AM05 gives Rb2SnF2Cl4 [C2/m, monoclinic] (in the unit cell of Rb2GeF2Cl4) a calculated direct gap Eg,dir of 2.855 eV.

rigid-ion Morse (force field) predicts that Ca2MgO3 [P-3m1, trigonal] has a softest optical mode frequency at q = 0 (negative if unstable) of 158.8 1/cm.

AM05 predicts that IrRu3 [P6_3/mmc, hexagonal] (remark: doubtful) has a N(E) within ~0.2 eV of EF of 0.824 states/eV per atom.

r²SCAN predicts that BeCd2HgTe4 [I-42m] has a formation enthalpy of -0.43 eV/atom.

PBEsol+DMFT predicts that PdAu5 [Cmmm, orthorhombic] has a long-time d-shell moment in the paramagnet (maximum over sites) of 0.015 μ_B, a max. d-shell μ_inst of 0.615 μ_B and a quasiparticle mass enhancement factor m*/mb of 1.007.

GGA-PBEsol gives PdNiGe [P4/nmm, tetragonal] (+1% [001] uniaxial strain, lateral dimensions fixed) a N(E) within ~0.2 eV of EF of 0.175 states/eV per atom, a direction-averaged Drude plasma frequency of 3.268 eV, a basal-plane Drude plasma energy ħω_p of 3.309 eV, an intraband plasma frequency ωp (E ∥ c) of 3.184 eV, a direction-averaged resistivity scaling figure of merit (ρ0λ) of 28.43 10⁻¹⁶ Ω m² and an ab-plane ρ × λ of 26.73 10⁻¹⁶ Ω m².

PET-MAD-S 1.6 (machine-learned potential) predicts that ordered In0.4Ga0.6Sb [R3m, rhombohedral] has a C44 of 21.81 GPa, a VRH Poisson's ratio of 0.268, an estimated Vickers hardness (empirical correlation) of 3.679 GPa, a vL (polycrystal) of 3.725 km s⁻¹, a transverse acoustic velocity vT in polycrystalline form of 2.096 km s⁻¹ and a Debye temperature (elastic) of 220.1 K.

PET-MAD-S 1.6 (machine-learned potential) gives TiTa2Si2C5 [P3m1] a C44 of 89.62 GPa, a VRH Poisson's ratio of 0.264, a vL (polycrystal) of 7.024 km s⁻¹, a transverse acoustic velocity vT in polycrystalline form of 3.979 km s⁻¹ and a Debye temperature (elastic) of 569.7 K.

HSE gives CsKH2Br4 [I422, tetragonal] (remark: doubtful: two programs disagree under PBEsol; without LO-TO splitting) a highest optical phonon frequency at Γ of 784 1/cm.

HSE03 predicts that Nb2Ru2CN2 [Imm2] has a N(E) within ~0.2 eV of EF of 0.236 states/eV per atom.

GGA-PBEsol gives Sr2Au2Sn [C2/m] a N(E) within ~0.4 eV of EF of 0.354 states/eV per atom and a largest normal-mode wavenumber at the simulation cell's Brillouin-zone center of 141.5 1/cm.

HSEsol predicts that α-CaF2 (+2.25% [001]/[110] shear strain) has a calculated band gap of 9.30 eV. When unstrained CaF2 (fluorite, Fm-3m) is measured, the band gap is 12.0 eV.

HSEsol predicts that Ta5Fe [P4/mmm, tetragonal] (+2.4% equibiaxial strain in (100), other strain components zero) has a calculated band gap of 0.00 eV.

rVV10 gives ordered In0.5Ga0.5O [P3m1, trigonal] a softest optical mode frequency at q = 0 (negative if unstable) of 48.92 1/cm.

HSE gives Ti2NiSi [P4/mmm] (on the lattice of V2NiSi) a calculated band gap of 0.00 eV.

GAM gives CaInO6I [P312] a calculated band gap of 2.10 eV.